Calculated properties

At the DFT-HSE06 level, monoclinic Ca3Hg2As2P2 (Cm) shows a formation energy per atom of -0.76 eV/atom. According to MACE-MPA-0+D3(BJ) (machine-learned potential), triclinic Ca2Ti3PbO10 (P-1) has a G_VRH of 44.87 GPa, a modulus of elasticity (Hill average) of 117.8 GPa, an ω_max(Γ) of the simulation cell of 804.7 cm⁻¹, an excess enthalpy over a mechanical mixture of P-1 CaTi2O5 and P-1 CaPb2O5 of 7.269 meV atom⁻¹, a VRH Poisson's ratio of 0.313 and a polycrystalline longitudinal elastic wave velocity vl of 5.955 km s⁻¹. At the DFT-HSE06 level, a (110)-oriented tetragonal TaCoCuAl surface (P4mm) (t_film = 8.0 Å) shows a workfunction of 4.44 eV. At the DFT-r2SCAN level, a (110)-oriented tetragonal V2CrCo surface (P4/mmm) (t_film = 8.1 Å) (remark: doubtful) shows a mean NN distance of 2.440 Å, a film thickness measured between the outermost atomic centers of 6.290 Å and a shortest interatomic distance of 2.351 Å.